DFT results

PET-OMat-S (machine-learned potential) gives cubic MgMn2S4 [Fd-3m, no. 227] (uniaxially strained by -3% along [110]) a volume per atom of 19.9 Å3/atom.